DFT results

## freestanding Hf0.5Zr0.5O2 membrane with (001) faces and 8 cation layers, derived from the monoclinic P21/c polymorph, layered order with Hf and Zr each on every other plane, no surface passivation
r²SCAN+rVV10 results
remark: not checked against measurements
cation sublattice layer spacing L7–L8 (L1 at the face with the higher vacuum level E_vac): 2.640 Å

## free-standing (011) slab of polar orthorhombic (Pca21) HfO2 with 8 cation layers, polarized along c, with OH⁻ and H⁺ bound to the positive and negative surfaces respectively, each at a coverage of 2 per 37 Å²
r²SCAN+rVV10 results
remark: not checked against measurements; it may have no barrier to the lower form; only metastable
cation interlayer distance d_7,8, counted from the positive polar face: 1.693 Å